Q: What does Boltzmann equation in the hybrid HSE06 give for CdV4O11 in C2/m?
A: The share of the lattice thermal conductivity that is tunnelling between modes in HSE06 at 300 K is 32 %, the ratio of the best direction's lattice thermal conductivity to the worst's at 300 K by the Boltzmann equation in HSE06 is 3.91, the lattice thermal conductivity in its worst direction at 300 K by the Boltzmann equation in HSE06 is 0.74 W/(m K), the mean width of the phonons, as a share of their frequency, in HSE06 at 300 K is 7.5 % and the mean lattice thermal conductivity at 300 K by the Boltzmann equation in HSE06 is 1.61 W/(m K).

Q: What does Boltzmann equation in the hybrid HSE06 give for TlBaLaSc2Se2S4 in Cmmm?
A: The share of the lattice thermal conductivity that is tunnelling between modes in HSE06 at 300 K is 27 %, the ratio of the best direction's lattice thermal conductivity to the worst's at 300 K by the Boltzmann equation in HSE06 is 2.52, the lattice thermal conductivity in its worst direction at 300 K by the Boltzmann equation in HSE06 is 0.53 W/(m K), the mean width of the phonons, as a share of their frequency, in HSE06 at 300 K is 6.7 % and the mean lattice thermal conductivity at 300 K by the Boltzmann equation in HSE06 is 1.06 W/(m K).